rhombohedral ScIn₂GaN₄ in R3̄m | DFT-PBEsol | hole effective mass (harmonic mean over directions): 0.442 m₀
Mg2TeSe in P4/nmm, 2 + 2 superlattice | DFT-PBE | hole effective mass (harmonic mean over directions): 0.503 m₀ | VRH shear modulus G: 33.49 GPa | Hill Young's modulus EH: 82.22 GPa | Poisson's ratio from the Hill-averaged bulk and shear moduli: 0.228 | polycrystalline longitudinal sound velocity: 4.628 km s⁻¹ | transverse sound velocity vt of the polycrystalline aggregate: 2.748 km s⁻¹
tetragonal Al₂SbAs in P4̄m2, periodic 1/1 multilayer | DFT (LDA) | hole effective mass (harmonic mean over directions): 0.199 m₀ | VRH shear modulus G: 36.78 GPa | Hill Young's modulus EH: 92.61 GPa
trigonal AlGaAs₂ in P3m1, periodic 3/3 multilayer | GLLB-SC | hole effective mass (harmonic mean over directions): 0.219 m₀